Simulation summary

When the (111) surface of Sc6Ga2N in Fm-3m (5.0 Å film) is calculated with PET-MAD-S 1.6 (machine-learned potential), the surface formation energy is 1.35 J m-2.

When a (1 0 0)-oriented surface of RuNb₇ in I4/mmm, #139 (9.1-Å-thick slab) is calculated with HSE06 (remark: doubtful: it includes the strain energy of another functional's geometry), the surface formation energy is 2.48 J m-2.